Calculated properties

r²SCAN+rVV10 run on NH2/H-terminated Si(100)-(2×1), one of each per dimer, with all NH2 groups on the same side of the dimer row, reaction N-H* + SiH2Cl2 → N-SiH2Cl* + HCl (first ligand exchange), 1.18 nm² slab cell (remark: the saddle covers only part of the step) finished: zero-point correction to the activation barrier (from an intermediate) = -0.12 eV, zero-point energy correction to the transition-state energy relative to the separated reactants = -0.08 eV